Mg4CdZnSe6 (P2/m) by DD-RSH-CAM → theoretical width of the largest electronic gap close to EF 1.859 eV, theoretical gap between the highest occupied and lowest unoccupied levels 1.859 eV
Cs2SrPb2Se4 (C2/m) by DFT-r2SCAN → harmonic mean of the directional hole effective masses 1.058 m_e
Hf3CN2 (P-1) by DFT-r2SCAN → a 3.221 Å, lattice parameter b 5.579 Å, cell parameter along the c axis 8.513 Å
HfZr2N (Cmc21), (1 0 0) surface plane, 8.0 Å slab by rev-vdW-DF2 → average DOS within approximately ±0.2 eV of the Fermi level 0.900 states/eV per atom
AgCu3 (R-3m) by PET-OMat-S (machine-learned potential) → E_form 0.1 eV/atom
Ag2SiSe3 (Cmc21), (010) surface, 10.8 Å film by DFT-HSE06 → mean distance to the closest neighbouring atom 2.361 Å, geometric slab thickness excluding atomic radii 9.168 Å, minimum interatomic distance 2.164 Å
ZnPbS2 (P4/mmm) by DFT-r2SCAN → average DOS within approximately ±0.4 eV of the Fermi level 0.175 states/eV per atom, ΔE_mix vs. Fm-3m PbS and Fm-3m ZnS 235.8 meV/atom
NaSr2O6I (Fm-3m) by HSEsol → atomic volume 13 Å³/atom